| crystal | case | method | energy of mixing from GaTe and GaSe as such sheets [meV/atom] |
|---|---|---|---|
| Ga3Te2Se | sheet | DFT (PBE) | 8.609 |